Computed values

Calculations on the initially clean (100) surface of cubic TaN after 2.6 N per nm² were each replaced by 2 O (0.77 nm² cell) with r²SCAN+rVV10 (remark: a rebuilt layer, which a real surface needn't reach; r2SCAN+rVV10's magnetism here may be an artefact; the starting surface has a lower form) yield a Q_Bader (mean, before modification) of surface Ta that ends up bonded to 1 added O of 1.90 e, a mean net atomic charge (Bader) after modification, surface Ta with 1 added O neighbors of 2.21 e, an avg. Ta-N back bond length, surface before modification, intact bonds, surface Ta with 1 added O of 2.192 Å and a mean Ta–N back-bond length after modification, intact back bonds of surface Ta bonded to 1 added O of 2.066 Å. With r²SCAN+rVV10, we obtain for Ge(111) with a full Cl monolayer, one per outermost Ge, plus 14.4 adsorbed O per nm² (1.25 nm² cell) (remark: a rebuilt layer, which a real surface needn't reach) a ⟨q_Bader⟩ before modification, lifted surface Ge bonded to 2 added O of 0.52 e and a mean Bader charge of lifted surface Ge bonded to 2 O from the added atoms, after modification of 2.22 e. With r²SCAN+rVV10, we obtain for a hydroxylated tetragonal SrTiO3(001) surface with SrO termination in reconstructed form, carrying OH that bridge two Sr and lattice OH, after 1.7 HCl per nm² have adsorbed (1.21 nm² cell) (remark: a rebuilt layer, which a real surface needn't reach) a Q_Bader (mean, before modification) of surface Sr that ends up bonded to 1 added Cl of 1.63 e, a mean net atomic charge (Bader) after modification, surface Sr with 1 added Cl neighbors of 1.63 e, an avg. Sr-O back bond length, surface before modification, intact bonds, surface Sr with 1 added Cl of 2.606 Å and a mean Sr–O back-bond length after modification, intact back bonds of surface Sr bonded to 1 added Cl of 2.632 Å. With r²SCAN+rVV10, we obtain for hydroxylated monoclinic ZrO2 (001) surface with 7.5 bridging OH/nm², after uptake of 7.5 HCl/nm² (1.07 nm² cell) (remark: a rebuilt layer, which a real surface needn't reach) a ⟨q_Bader⟩ before modification, lifted surface O bonded to 2 added H of -1.28 e and a mean Bader charge of lifted surface O bonded to 2 H from the added atoms, after modification of -1.21 e. With r²SCAN+rVV10, we obtain for Br-substituted bixbyite Y2O3(111) (initially bare, 6.2 O nm⁻² replaced, 2 Br for each) (1.94 nm² cell) (remark: a rebuilt layer, which a real surface needn't reach) a Q_Bader (mean, before modification) of surface Y that ends up bonded to 3 added Br of 2.18 e, a mean net atomic charge (Bader) after modification, surface Y with 3 added Br neighbors of 2.15 e, an avg. Y-O back bond length, surface before modification, intact bonds, surface Y with 3 added Br of 2.247 Å and a mean Y–O back-bond length after modification, intact back bonds of surface Y bonded to 3 added Br of 2.248 Å. Calculations on the clean Au(111) surface after uptake of 1.1 Cl atoms/nm² (0.87 nm² cell) with r²SCAN+rVV10 yield a Q_Bader (mean, before modification) of surface Au that ends up bonded to 1 added Cl of -0.04 e, a mean net atomic charge (Bader) after modification, surface Au with 1 added Cl neighbors of 0.08 e, a pre-modification average Au–Au back-bond distance (bonds that remain unbroken) at surface Au sites that bind 1 added Cl of 2.907 Å and an average backbond length to Au after the modification for surface Au bound to 1 of the added Cl (intact backbonds only) of 2.948 Å. Calculations on the clean W(100) surface after uptake of 1.3 F atoms/nm² (0.80 nm² cell) with r²SCAN+rVV10 (remark: r2SCAN+rVV10's magnetism here may be an artefact) yield a Q_Bader (mean, before modification) of surface W that ends up bonded to 1 added F of -0.11 e, a mean net atomic charge (Bader) after modification, surface W with 1 added F neighbors of 0.51 e, a pre-modification average W–W back-bond distance (bonds that remain unbroken) at surface W sites that bind 1 added F of 2.730 Å and an average backbond length to W after the modification for surface W bound to 1 of the added F (intact backbonds only) of 2.781 Å. With r²SCAN+rVV10, we obtain for In0.5Ga0.5As(110) slab, initially bare, with Cl surface coverage of 11.0 atoms per square nanometre (1.46 nm² cell) (remark: a rebuilt layer, which a real surface needn't reach; the alloy is an ordered stand-in) a Q_Bader (mean, before modification) of surface Ga that ends up bonded to 2 added Cl of 0.67 e, a mean net atomic charge (Bader) after modification, surface Ga with 2 added Cl neighbors of 1.18 e, an avg. Ga-As back bond length, surface before modification, intact bonds, surface Ga with 2 added Cl of 2.429 Å and a mean Ga–As back-bond length after modification, intact back bonds of surface Ga bonded to 2 added Cl of 2.473 Å. With r²SCAN+rVV10, we obtain for α-quartz SiO2(10-10) with 7.6 vicinal silanols per nm², after adsorbing 1.5 HF per nm² (1.31 nm² cell) a Q_Bader (mean, before modification) of surface O that ends up bonded to 1 added H of -1.49 e and a mean net atomic charge (Bader) after modification, surface O with 1 added H neighbors of -1.20 e. With r²SCAN+rVV10, we obtain for initially bare Cu2O(111), after adsorbing 4.8 HCl per nm² (1.24 nm² cell) (remark: a rebuilt layer, which a real surface needn't reach) a ⟨q_Bader⟩ before modification, lifted surface O bonded to 2 added H of -1.08 e and a mean Bader charge of lifted surface O bonded to 2 H from the added atoms, after modification of -1.19 e. Calculations on initially bare diamond(100), with symmetric dimers (2×1), after adsorbing 7.9 O per nm² (1.01 nm² cell) with r²SCAN+rVV10 (remark: a rebuilt layer, which a real surface needn't reach; r2SCAN+rVV10's magnetism here may be an artefact) yield a Q_Bader (mean, before modification) of surface C that ends up bonded to 1 added O of 0.00 e, a mean net atomic charge (Bader) after modification, surface C with 1 added O neighbors of 0.64 e, a pre-modification average C–C back-bond distance (bonds that remain unbroken) at surface C sites that bind 1 added O of 1.518 Å and an average backbond length to C after the modification for surface C bound to 1 of the added O (intact backbonds only) of 1.541 Å. With r²SCAN+rVV10, we obtain for initially bare 4H-SiC(11-20), after adsorbing 7.5 S per nm² (1.07 nm² cell) a Q_Bader (mean, before modification) of surface C that ends up bonded to 1 added S of -2.76 e, a mean net atomic charge (Bader) after modification, surface C with 1 added S neighbors of -2.02 e, an avg. C-Si back bond length, surface before modification, intact bonds, surface C with 1 added S of 1.793 Å and a mean C–Si back-bond length after modification, intact back bonds of surface C bonded to 1 added S of 1.951 Å. Calculations on the rearranged fluorinated (0001) surface of hexagonal La2O3, with F, after uptake of 1.7 HF per nm² (1.20 nm² cell) with r²SCAN+rVV10 (remark: a rebuilt layer, which a real surface needn't reach) yield a ⟨q_Bader⟩ before modification, lifted surface O bonded to 1 added H of -1.37 e, a mean Bader charge of lifted surface O bonded to 1 H from the added atoms, after modification of -1.29 e, a mean interatomic distance r(O–La) in the unmodified structure for back bonds that remain intact when surface O binds 1 added H and is lifted of 2.379 Å and a mean interatomic distance r(O–La) in the modified structure for intact back bonds of outward-displaced surface O coordinated by 1 added H of 2.462 Å. Calculations on partially I-substituted Si(110):H (one H per top Si atom, 2.4 H nm⁻² exchanged for I) (1.25 nm² cell) with r²SCAN+rVV10 yield a Q_Bader (mean, before modification) of surface Si that ends up bonded to 1 added I of 0.67 e, a mean net atomic charge (Bader) after modification, surface Si with 1 added I neighbors of 0.27 e, a pre-modification average Si–Si back-bond distance (bonds that remain unbroken) at surface Si sites that bind 1 added I of 2.346 Å and an average backbond length to Si after the modification for surface Si bound to 1 of the added I (intact backbonds only) of 2.346 Å. Calculations on dimerized Si0.5Ge0.5(100) (2×1) with one Cl at each end of every dimer, after O adsorption at an areal density of 6.5 atoms per nm² (1.23 nm² cell) with r²SCAN+rVV10 (remark: a rebuilt layer, which a real surface needn't reach; one random arrangement of the alloy) yield a Q_Bader (mean, before modification) of surface Si that ends up bonded to 1 added O of 0.67 e and a mean net atomic charge (Bader) after modification, surface Si with 1 added O neighbors of 1.69 e.